Calculated properties

Within PBEsol, the (010) surface plane of orthorhombic Ge1 Si5 W3 (Fmm2) (film thickness 6.8 Å) is found to have a work function Φ of 4.42 eV.
A nanosheet of trigonal Hf1 Se6 V1 Zr1 (P3m1) (2-layer-thick film) was studied in PBE+D3(BJ) (remark: doubtful), where its work function Φ equals 5.54 eV.
Within LDA, the (001) surface plane of orthorhombic Nb1 P1 Se1 (Immm) (film thickness 6.2 Å) is found to have a work function Φ of 5.14 eV.
A sheet of Ca2CuO2Br2 (I4/mmm) (2 layers) was studied in r²SCAN+D3(BJ), where its work function Φ equals 5.50 eV.